DFT results

HSE06 on r²SCAN geometries predicts that an O atom (neighbours Ga at 1.83 Å (which has 3 O), In at 2.03 Å (5 O), Zn at 2.10 Å (4 O); 3.14 Å from the defect) at an O vacancy (charge 0; the missing O was bonded to 1 In, 1 Ga and 1 Zn; nearest metals In at 1.6 Å, Ga at 1.7 Å, Zn at 1.8 Å, In at 3.7 Å and Zn at 4.0 Å) in low-density a-InGaZnO4 (ρ = 4.75 g/cm³) (remark: such values missed their lab check; a learned potential made the glass) has an oxygen-17 quadrupolar coupling C_Q of -5.23 MHz and a quadrupolar asymmetry of 0.59.